{"compound": "orthorhombic calcium titanium oxide", "space_group": "No. 62", "experiment": "electronic permittivity 6 (square of refractive index)", "method": "HSE06, on the structure from r2SCANh", "high-frequency dielectric constant (HSE06)": 5.04}
{"compound": "ilmenite zinc metastannate", "method": "HSE06, on the structure from r2SCANh", "high-frequency dielectric constant (HSE06)": 3.96}